Calculated properties

| Crystal | Symmetry | Functional | Remark | Result |
|---|---|---|---|---|
| ordered Zn0.75Cd0.25O | P-43m, cubic | PBEsol | doubtful: the gap is so narrow that the bands may be inverted | reciprocal of the direction-averaged inverse hole effective mass 0.163 m₀ |
| C3HfSi2 | Pmm2, orthorhombic | r2SCAN | - | reciprocal of the direction-averaged inverse hole effective mass 1.123 m₀ |
| Ac2H4S2Sr | I4/mmm, tetragonal | PBEsol+D3(BJ)+SOC | - | reciprocal of the direction-averaged inverse hole effective mass 0.364 m₀; shear modulus (VRH average) 44.87 GPa; Hill-averaged Young's modulus 110.9 GPa; single-crystal elastic constant C11 152.9 GPa; single-crystal elastic constant C12 58.25 GPa |
| Sc2InAl2N5 | R3m | r2SCAN | - | reciprocal of the direction-averaged inverse hole effective mass 0.649 m₀ |
| Sn2Pb4SiO8 | I-4m2 | r2SCAN | - | reciprocal of the direction-averaged inverse hole effective mass 0.864 m₀; ω_max(Γ) of the simulation cell 833.7 1/cm |
| PbSSe3Zn3 | Cm, monoclinic | PBEsol | - | reciprocal of the direction-averaged inverse hole effective mass 0.658 m₀; shear modulus (VRH average) 14.95 GPa; Hill-averaged Young's modulus 40.05 GPa; Poisson's ratio (Voigt–Reuss–Hill average) 0.340; longitudinal sound speed in the polycrystalline material 3.248 km s⁻¹ |
| ordered Mg0.75Hg0.25O | C2/m, monoclinic | mBJ | - | reciprocal of the direction-averaged inverse hole effective mass 1.380 m₀ |
| BiCaTe3 | C2/m, monoclinic | PBEsol | - | reciprocal of the direction-averaged inverse hole effective mass 0.282 m₀; shear modulus (VRH average) 5.16 GPa; Hill-averaged Young's modulus 14.56 GPa; Poisson's ratio (Voigt–Reuss–Hill average) 0.412; longitudinal sound speed in the polycrystalline material 2.547 km s⁻¹ |
| F6HfZn | R-3, rhombohedral | PBEsol | doubtful | reciprocal of the direction-averaged inverse hole effective mass 1.231 m₀ |
| CdHgPb2STe3 | Pm, monoclinic | PBEsol | - | reciprocal of the direction-averaged inverse hole effective mass 0.323 m₀; ω_max(Γ) of the simulation cell 259.0 1/cm |
| Al3As2GaGeSe | Cm, monoclinic | PBEsol | doubtful | reciprocal of the direction-averaged inverse hole effective mass 0.257 m₀ |
| Rb6SSeTe2 | P3, trigonal | PBEsol | - | reciprocal of the direction-averaged inverse hole effective mass 1.455 m₀; shear modulus (VRH average) 8.38 GPa; Hill-averaged Young's modulus 21.25 GPa; single-crystal elastic constant C11 25.55 GPa; single-crystal elastic constant C12 10.82 GPa |
| HfLa2O6Sr | R3, rhombohedral | r2SCAN | - | reciprocal of the direction-averaged inverse hole effective mass 2.089 m₀ |
| Y2Cu2TeS3 | Cm | PBEsol | - | reciprocal of the direction-averaged inverse hole effective mass 0.247 m₀; shear modulus (VRH average) 34.36 GPa; Hill-averaged Young's modulus 89.39 GPa; ω_max(Γ) of the simulation cell 312.2 1/cm; E_mix (ref. YCuS2 and YCuTe2, both P3m1) 62.99 meV/atom; Poisson's ratio (Voigt–Reuss–Hill average) 0.301 |
| Cd2MgS2Te | Imm2, orthorhombic | LDA | doubtful | reciprocal of the direction-averaged inverse hole effective mass 0.308 m₀ |
| AlH5Na2 | P4/mmm, tetragonal | PBEsol | - | reciprocal of the direction-averaged inverse hole effective mass 0.890 m₀; shear modulus (VRH average) 8.59 GPa; Hill-averaged Young's modulus 23.08 GPa; single-crystal elastic constant C11 51.75 GPa; single-crystal elastic constant C12 1.00 GPa |
| BaGeHIn | P3m1, trigonal | LAK | - | reciprocal of the direction-averaged inverse hole effective mass 0.115 m₀ |
| AuClSe | P-1, triclinic | LDA | doubtful | reciprocal of the direction-averaged inverse hole effective mass 1.402 m₀ |
| Ag3ScCl6 | R-3 | r2SCAN | doubtful | reciprocal of the direction-averaged inverse hole effective mass 1.159 m₀ |
| Ca2Pb3SnTe6 | C2, monoclinic | r2SCAN | - | reciprocal of the direction-averaged inverse hole effective mass 0.156 m₀; E_mix (ref. CaPb2Te3 and CaSn2Te3, both Immm) 1.247 meV/atom |
| TlClBr2 | P1 | LDA | - | reciprocal of the direction-averaged inverse hole effective mass 1.804 m₀ |
| Br2Cl4HfRb2 | I4/m, tetragonal | TASK | doubtful | reciprocal of the direction-averaged inverse hole effective mass 2.775 m₀ |
| AlGaIn2N4 | I-4, tetragonal | AM05 | - | reciprocal of the direction-averaged inverse hole effective mass 0.359 m₀ |
| CdHe2TiF6 | Fm-3m | LDA | doubtful | reciprocal of the direction-averaged inverse hole effective mass 0.988 m₀ |
| Al6O12W | R-3, rhombohedral | r2SCAN+D3(BJ) | - | reciprocal of the direction-averaged inverse hole effective mass 1.012 m₀ |
| Na8O3Se | Pm-3m, cubic | PBEsol | doubtful: two programs disagree under PBEsol | reciprocal of the direction-averaged inverse hole effective mass 1.022 m₀ |
| As4Hf3Rh4Ti | P-43m, cubic | PBEsol | - | reciprocal of the direction-averaged inverse hole effective mass 0.345 m₀; shear modulus (VRH average) 60.67 GPa; Hill-averaged Young's modulus 162.4 GPa; ω_max(Γ) of the simulation cell 258.7 1/cm; E_mix (ref. TiRhAs and HfRhAs, both F-43m) 6.056 meV/atom; Poisson's ratio (Voigt–Reuss–Hill average) 0.339 |
| MoS5TeW2 | P3m1, trigonal | LDA | doubtful: the gap is so narrow that the bands may be inverted | reciprocal of the direction-averaged inverse hole effective mass 0.999 m₀ |
| AlBeGaSe4 | I-4, tetragonal | TASK | - | reciprocal of the direction-averaged inverse hole effective mass 0.520 m₀ |
| AgLiS | F-43m, cubic | rSCAN | - | reciprocal of the direction-averaged inverse hole effective mass 0.378 m₀ |
| Al3AsGaSb3 | R3m, rhombohedral | PBEsol | doubtful: the gap is so narrow that the bands may be inverted | reciprocal of the direction-averaged inverse hole effective mass 0.108 m₀ |
| NaCdClBr2 | P21/m | r2SCAN+D3(BJ)-ATM | doubtful | reciprocal of the direction-averaged inverse hole effective mass 1.070 m₀ |